Computed values

Ag6TaNbS8 (P-4m2) was studied in r²SCAN+rVV10 and r²SCAN, where its dimensionless Fröhlich hole–phonon coupling constant equals 0.265, its hole polaron binding energy equals 11 meV, its m* (hole polaron) equals 0.85 m0 and its average longitudinal optical (LO) phonon energy equals 40 meV. Within r2SCAN, CaSc2S4 (Pnma) (300 K) is found to have a phonon frequency at which cumulative κ_lat reaches 50% of the total of 74 1/cm and a phonon frequency at which cumulative κ_lat reaches 90% of the total of 207 1/cm.